Calculated properties

amorphous Si3N4 surface terminated with 4.3 NH2 and 4.3 NH per nm², etch step (*N)3Si(OH) + H2O(g) → (*N)2Si(OH)2 + *NH (H2O breaking the Si-N back bond, with a neighbouring group of the surface as the proton's relay), Si site, starting coordination 1 O (1.65 Å) + 3 N (1.73, 1.78, 1.79 Å), rupture of the 1.73 Å bond, lateral cell area 1.16 nm² by RPBE//r2SCAN+rVV10 (remark: not checked against measurements; one patch of a glass that a learned potential made; one site of one small amorphous model; the surface is metastable, as it has a lower form) → adsorption energy before reaction (negative if bound) -0.32 eV, reaction energy (from the separated reactants to the product, at the best site found) -1.13 eV
Ge(110), with one H on each top Ge atom, etch step (*Ge)(*GeH)2GeH + HBr(g) → (*GeH)2GeHBr + *GeH (HBr breaking the Ge-Ge back bond), 1.36 nm² cell by HSE06-D3(BJ)//r2SCAN+rVV10 with a ωB97M-V cluster correction (remark: not checked against measurements) → adsorption energy before reaction (negative if bound) -0.14 eV, reaction energy (from the separated reactants to the product) -0.24 eV
a-InGaZnO4 with 6.9 OH/nm², reaction O-H* + Ta(NMe2)5 → O-Ta(NMe2)4* + HNMe2 (first ligand exchange), 1.16 nm² surface cell by r2SCAN+rVV10 (remark: not checked against measurements; one patch of a glass that a learned potential made) → adsorption energy before reaction (negative if bound) -1.90 eV
hydroxylated α-cristobalite SiO2(101) (single silanols, 4.9 OH/nm²), reaction Ge-O-H* + GaMe3 → Ge-O-GaMe2* + CH4 (next cycle's ligand exchange; following O-H* + GeCl4 → O-GeCl3* + HCl and then O-GeCl3* + H2O → O-GeCl2(OH)* + HCl and then O-GeCl2(OH)* + H2O → O-GeCl(OH)2* + HCl and then O-GeCl(OH)2* + H2O → O-Ge(OH)3* + HCl; the grafted Ge is bonded to one O of the surface), 1.63 nm² supercell by HSE06-D3(BJ)//r2SCAN+rVV10 with a CCSD(T) cluster correction (remark: not checked against measurements) → adsorption energy before reaction (negative if bound) -0.88 eV, reaction energy (from the separated reactants to the separated products) -1.42 eV, reaction energy (from the separated reactants to the adsorbed products, before desorption) -1.65 eV, desorption energy of the gaseous product 0.23 eV